Within rev-vdW-DF2, GeSSe<sub>3</sub>Sn (P3m1) ((0001) biaxial strain, ε = +2.4%) (remark: doubtful: it relaxed to a cell whose proportions differ from the given one's by over 8%) is found to have an energy relative to the unstrained cell of 6.166 meV/atom and a mean in-plane stress, positive in tension of 1.462 GPa.
Within PET-OMat-S (machine-learned potential), CoGe<sub>4</sub>Hf<sub>4</sub>Ni<sub>3</sub> (I-42m) ((001) biaxial strain, ε = +2%) is found to have an energy relative to the unstrained cell of 6.492 meV/atom and a mean in-plane stress, positive in tension of 3.134 GPa.
Within PBEsol, rhombohedral indium oxide (under uniaxial strain of -4.5% in the [1-100] direction, other dimensions fixed) is found to have an energy relative to the unstrained cell of 25.14 meV/atom and a uniaxial stress, positive in tension of -13.94 GPa.
Within MACE-MPA-0 (machine-learned potential), Ru<sub>4</sub>SiV<sub>2</sub>Zn (P4/nmm) ((100) biaxial strain, ε = +4.5%) is found to have an energy relative to the unstrained cell of 56.37 meV/atom and a mean in-plane stress, positive in tension of 13.17 GPa.
Nb<sub>2</sub>O<sub>5</sub> (niobium pentoxide) (Pmma) ((001) biaxial strain, ε = +1%) was studied in MACE-MPA-0 (machine-learned potential), where its energy relative to the unstrained cell equals 3.043 meV/atom and its mean in-plane stress, positive in tension equals 3.653 GPa.
C<sub>6</sub>Cl<sub>4</sub>S<sub>4</sub> (P2<sub>1</sub>/c) (uniaxial strain ε = -1.2% along [001]) was studied in SevenNet-l3i5+D3(BJ) (machine-learned potential) (remark: doubtful: it relaxed to a cell whose proportions differ from the given one's by over 8%), where its energy relative to the unstrained cell equals 0.054 meV/atom and its uniaxial stress, positive in tension equals -0.069 GPa.
InAl4N2P3 (R3m) (+2% biaxial strain in the (0001) plane, other dimensions held) was studied in SevenNet-0+D3(BJ) (machine-learned potential), where its energy relative to the unstrained cell equals 9.088 meV/atom and its mean in-plane stress, positive in tension equals 4.135 GPa.
MnB<sub>4</sub> (manganese tetraboride) (Pnnm) ((100) biaxial strain, ε = +3%) was studied in PET-OMat-S (machine-learned potential), where its energy relative to the unstrained cell equals 24.62 meV/atom and its mean in-plane stress, positive in tension equals 17.48 GPa.
Within LDA, a 2D sheet of FIPb (uniaxially strained in-plane by +2%, normal to a shortest lattice vector) is found to have an energy relative to the unstrained cell of 1.687 meV/atom and a uniaxial stress, positive in tension of 0.947 N/m.
Within EAM (force field), Al<sub>3</sub>CoCu<sub>8</sub>Ti<sub>4</sub> (P4/mmm) ((001) biaxial strain, ε = -1.6%) (remark: doubtful: it relaxed to a cell whose proportions differ from the given one's by over 8%) is found to have an energy relative to the unstrained cell of 0.594 meV/atom and a mean in-plane stress, positive in tension of -0.381 GPa.
Within r2SCAN+rVV10, alpha-lead(II) oxide (P4/nmm) (uniaxial strain ε = +1% along [100]) is found to have an energy relative to the unstrained cell of 0.009 meV/atom and a uniaxial stress, positive in tension of 0.014 GPa.
Within PET-OMat-S (machine-learned potential), HfZr4N5 (I4/mmm) (+1.5% biaxial strain in the (110) plane) is found to have an energy relative to the unstrained cell of 8.774 meV/atom and a mean in-plane stress, positive in tension of 7.472 GPa.